First-principles data

We ran r2SCAN meta-GGA on a Zn atom (bonded to 4 O; to 5 O without the defect; 2.49 Å from the defect) at an O vacancy holding one H (charge -1; as H on metal; the missing O was bonded to 1 In, 1 Ga and 2 Zn; nearest metals Ga at 1.7 Å, Zn at 1.9 Å, In at 2.4 Å, Zn at 2.5 Å and Ga at 3.5 Å) in amorphous InGaZnO4 (cooled at 3 K/ps) (remark: such values missed their lab check; a learned potential made the glass; it may ionize in a larger cell; metals trap two of the electrons, and in HSE06 such forms are almost never as stable as charge +1) and found that its ⁶⁷Zn NQCC (C_Q) is -36.3 MHz and its quadrupolar asymmetry is 0.59.